First-principles data

Formula; Symmetry; System; Theory; Density of states within about 0.4 eV of the Fermi level [states/eV per atom]
CoPt3Ni2Si6; P4mm; Fe substituting for Ni (site 1 of 2), 1 in 8; DFT (PBEsol); 0.305
Pt4GeSi; P4/mmm; -; MS0; 0.264
Re4Al11; P-1; neutral Re-on-Al antisite (site 5 of 6), 30-atom cell; r²SCAN+D3(BJ)+SOC; 0.263
MgPtP; Pmc2_1; -; HSE06 hybrid DFT; 0.145